First-principles data

With RPBE, we obtain for ordered Hf<sub>0.5</sub>Zr<sub>0.5</sub> (Cmmm) a formation energy per atom of 0.11 eV/atom.

With DFT-PBEsol, we obtain for LuGaO<sub>3</sub> (Cm) a G<sub>Hill</sub> of 21.68 GPa, a modulus of elasticity (Hill average) of 55.25 GPa, a Poisson's ratio (Hill) of 0.274, a longitudinal acoustic velocity (polycrystalline average) of 3.418 km s⁻¹ and a S-wave velocity of the polycrystalline material of 1.906 km s⁻¹.